[DFT (r2SCAN)] Fr3(NH3)4F3 (space group I-43d): computed least direct gap = 5.23 eV, computed band gap with spin-orbit coupling = 5.15 eV, computed least direct gap with spin-orbit coupling = 5.15 eV
[r²SCAN with spin–orbit coupling] PbAl2S4 (space group Cccm): valence spin splitting = 0.00 meV, valence spin splitting coefficient α = 0.00 eV Å, conduction spin splitting = 0.00 meV, conduction spin splitting coefficient α = 0.00 eV Å
[DFT (r2SCAN)] Hf2MoAl3 (space group R-3m): states at the Fermi level = 0.61 per eV per atom
[r²SCAN+rVV10] SrAuScTe3 (space group P21/m): elastic constant (C11) = 52.1 GPa, elastic constant (C12) = 23.6 GPa, elastic constant (C13) = 38.3 GPa, elastic constant (C22) = 90.1 GPa, elastic constant (C23) = 32.7 GPa, elastic constant (C33) = 59.5 GPa
[DFT (r2SCAN)] Mg4Rh3Cu (space group I4/mmm): bulk modulus = 114 GPa
[DFT (r2SCAN)] TaRh6In5 (space group Cmmm): plasma frequency = 3.85 eV, rms Fermi velocity = 5.27 ×10⁵ m/s, resistivity times mean free path = 18.2 ×10⁻¹⁶ Ω m², lowest plasma frequency = 2.42 eV, highest plasma frequency = 5.33 eV, resistivity times mean free path along best axis = 9.86 ×10⁻¹⁶ Ω m²
[DFT (r2SCAN)] BaRh2Sb2 (space group P4/nmm): formation energy = -0.8 eV/atom
[DFT (r2SCAN)] VWCo6 (space group P-6m2): volume = 11 Å³/atom